DFT results

| Compound | Space group | Functional | Remark | Highest zone-center phonon [cm-1] |
|---|---|---|---|---|
| K2SrBe2H8 | R-3m, no. 166 | r²SCAN+rVV10 | without LO-TO splitting | 1663 |
| Sr3SnI8 | R-3m, no. 166 | r²SCAN+rVV10 | without LO-TO splitting | 161 |